DFT results

- alpha-quartz silica, hydrogen-nitrogen pair (H(i)–N(O)): hybrid DFT (HSE06) (remark: N_O–H_i(-2) is lower with its parts further apart) binding energy (Fermi level at the conduction band minimum, positive if bound) -0.93 eV
- SrCa(O2)2 [C2], (100) surface, ending in half a plane of O over O, from the bulk band edges: hybrid DFT (HSE06) IP 6.7 eV
- MnSn4Te5 [I4], (110) surface, ending in Te over Sn, from the bulk band edges: r²SCAN+rVV10 EA 4.0 eV
- AsSiTe3 [R-3], nitrogen dopant on a tellurium site, at the chemical potential limit most favorable to the defect: r²SCAN+rVV10 with HSE06 band edges charge-state 0 formation energy (E_F at the VB maximum) 3.42 eV, charge-state -1 formation energy (E_F at the VB maximum) 3.43 eV
- Sr2Ti2O5 [Imma], (010) surface, ending in TiO over O and, on the other side, ending in O over Sr: DFT (r2SCAN) surface energy γ̄ (mean of top and bottom surfaces) 1.10 J m⁻², tensile surface stress averaged over both faces and all in-plane directions 0.5 N/m
- TbBi2O4Br [P4/mmm], self-trapped electron: DFT (r2SCAN) (remark: no self-trapped carrier was found) trapping energy 0.00 eV
- cubic SZO (2 1 0), ZrO2 termination above SrO, from the bulk band edges: DFT (r2SCAN) EA 1.6 eV
- lanthanum yttrium sulfide (1 0 -1) [P2_1/m], S (out of LaS) termination above S, Y, La (out of LaS) and S, from the bulk band edges: hybrid DFT (HSE06) IP 6.5 eV